DFT results

crystal & symmetry & case & method & remark & result \\
\hline
L12 Fe$_{3}$Ga & - & - & r2SCAN+rVV10 & - & total magnetic moment per atom 1.80 μ_B/atom \\
1T-NiTe$_{2}$ & - & neutral Te monovacancy, 27-atom cell, Te-rich growth conditions & PET-OMat-S (machine-learned potential) & doubtful: it includes the strain energy of another functional's geometry & energy of formation 0.89 eV \\
Ge$_{2}$Ga$_{2}$Te$_{5}$ & P-3m1 & - & rVV10 & - & mean density of states in a window of roughly ±0.4 eV centred on E$_{F}$ 0.470 states/eV per atom \\
ScIn$_{3}$O$_{6}$ & R3 & - & DFT (PBEsol) & - & m$_{e}$* 0.27 m_e \\